DFT (LDA) run on tetragonal YSrF5 (P4/mmm) (remark: doubtful: it includes the strain energy of another functional's geometry) finished: formation energy = -4.3 eV/atom
DFT (r2SCAN) run on hexagonal Mn2C (P63/mmc) finished: density = 7.769 g/cm³, mean distance to the nearest neighbour = 1.962 Å, lattice constant a = 2.599 Å, lattice constant c = 8.908 Å, mean distance from the C site to its 6 nearest neighbours = 1.962 Å
DFT (r2SCAN) run on hexagonal Ni5Lu (P6/mmm), under uniaxial strain of +1% in the [0001] direction finished: density of states within about 0.2 eV of the Fermi level = 0.739 states/eV per atom, spin polarisation near the Fermi level = -52.78 %, largest spin moment on one atom = 0.461 μB
PET-OMat-S (machine-learned potential) run on rhombohedral TaNi2ScO6 (R3) finished: shear modulus (Hill average) = 75.63 GPa, Young's modulus (Hill average) = 197.9 GPa, elastic constant C11 = 280.8 GPa, elastic constant C12 = 129.0 GPa, elastic constant C13 = 120.8 GPa, elastic constant C33 = 251.3 GPa
DFT (r2SCAN) run on orthorhombic PdZn3Au10W2 (Amm2), -1% (001) biaxial strain finished: lattice constant a = 5.870 Å, lattice constant b = 7.569 Å, lattice constant c = 11.81 Å, density = 16.70 g/cm³, mean distance to the nearest neighbour = 2.762 Å, shortest distance from Au to its first shell of neighbours = 2.743 Å
DFT (PBEsol) run on CrCo8 (I4/mmm) (remark: doubtful) finished: density of states within about 0.2 eV of the Fermi level = 1.251 states/eV per atom, spin polarisation near the Fermi level = -55.73 %, largest spin moment on one atom = 1.600 μB
DFT (r2SCAN) run on HfTaTi2O8 (C2/m) finished: lattice constant a = 9.421 Å, lattice constant b = 6.171 Å, lattice constant c = 4.702 Å, density = 7.086 g/cm³, mean distance to the nearest neighbour = 1.994 Å, β of the conventional cell = 90.64 °
HSE06+D3(BJ) run on CuS2C2O6H6 (P-1) finished: calculated band gap = 4.1 eV